DFT results

r2SCAN on HSE06 geometries gives Si on C's site next to a vacancy of C in C [Fd-3m] (charge +1, spin 1/2, about C2h symmetry, nucleus: C with 3 C at 1.52 to 1.54 Å and 1 Si at 1.98 Å, with the most spin, mean of 2 alike) a net spin on the atom (in its Voronoi cell) of 0.174 electrons.
r2SCAN on HSE06 geometries gives a Zn–N defect pair (ZnSn–NO) in rutile stannic oxide [P4<sub>2</sub>/mnm] (charge -2, spin 1/2, about C2v symmetry, nucleus: O with 2 Sn at 1.98 to 2.00 Å and 1 Zn at 2.14 Å, 2.95 Å from the atom with the most spin, mean of 4 alike) a net spin on the atom (in its Voronoi cell) of 0.007 electrons.
r2SCAN on HSE06 geometries gives a Zr–N defect pair (ZrHf–NO) in m-hafnium dioxide (charge 0, spin 1/2, on the O site with 3 Hf at a mean 2.08 Å, about C1 symmetry, nucleus: O with 3 Hf at 2.05 to 2.13 Å, 2.79 Å from the atom with the most spin) (remark: this charge is never the stable one) a net spin on the atom (in its Voronoi cell) of 0.032 electrons.
DFT-HSE06 gives a F–F defect pair (FN–FN) in wurtzite gallium(III) nitride (charge +1, spin 1/2, about C1 symmetry, nucleus: F with 2 Ga at 1.88 to 2.11 Å, part of the defect, 2.91 Å from the atom with the most spin) (remark: this charge is never the stable one) a net spin on the atom (in its Voronoi cell) of 0.030 electrons, a net s spin on the atom (in its PAW sphere) of 0.001 electrons and a net p spin on the atom (in its PAW sphere) of 0.010 electrons.